{"formula": "Ga1 N4 Sc2 Y1", "sg": "Pm, no. 6", "case": "at the lattice parameters of YIn2GaN4", "xc": "HSE06", "calculated smallest direct gap [eV]": 3.632}
{"formula": "Al3 Ga2 Se8", "sg": "C2/m, no. 12", "xc": "PBEsol", "lowest optical phonon at the zone centre (negative if imaginary) [cm⁻¹]": 63.07}
{"formula": "Br3 Cs1 In1", "sg": "Imm2, no. 44", "case": "ε_biax = -4.5% in the (001) plane", "xc": "PBEsol", "energy relative to the unstrained cell [meV/atom]": 12.62, "mean in-plane stress, positive in tension [GPa]": -1.187}
{"formula": "Sr2BiSbO6", "sg": "R-3", "xc": "PBEsol", "static dielectric constant": 29.9}
{"formula": "Ge1 Si7 Ta2 W2", "sg": "I4mm, no. 107", "xc": "PET-MAD-S 1.6 (machine-learned potential)", "remark": "without LO-TO splitting", "highest zone-center phonon [cm-1]": 399}
{"formula": "Al1 Cu4 Ga1 S6", "sg": "Cm, no. 8", "case": "ε_biax = +1.2% in the (001) plane", "xc": "r2SCAN", "lattice constant a [Å]": 6.544, "lattice constant b [Å]": 11.30, "lattice constant c [Å]": 6.427, "density [g/cm³]": 4.081, "mean distance to the nearest neighbour [Å]": 2.266, "shortest distance from Al to its first shell of neighbours [Å]": 2.261}
{"formula": "Mg3Pb4S7", "sg": "R-3m", "case": "+1.5% uniaxial strain along [0001]", "xc": "HSE06", "calculated band gap [eV]": 0.32}
{"formula": "Hf1 Pt1 Ru4", "sg": "F-43m, no. 216", "case": "at the lattice parameters of HfCo4Pt", "xc": "SevenNet-l3i5 (machine-learned potential)", "lowest optical phonon at the zone centre (negative if imaginary) [cm⁻¹]": -36.60}